1. Ag₂Mo₃O₁₀ (C2/m, No. 12): r2SCAN avg. Bader charge (Ag) 0.78 e, avg. Bader charge (Mo) 2.82 e, avg. Bader charge (O) -1.00 e
2. Fr₂Rh₃S₄ (Fmmm, No. 69): r²SCAN+rVV10 avg. Bader charge (Fr) 0.81 e, avg. Bader charge (Rh) 0.33 e, avg. Bader charge (S) -0.65 e
3. La₂Pt₃Ge (Fmmm, No. 69): r2SCAN avg. Bader charge (La) 1.70 e, avg. Bader charge (Pt) -1.08 e, avg. Bader charge (Ge) -0.16 e
4. YTi₂Pt₉ (P4/mmm, No. 123): r2SCAN avg. Bader charge (Y) 1.80 e, avg. Bader charge (Ti) 1.71 e, avg. Bader charge (Pt) -0.58 e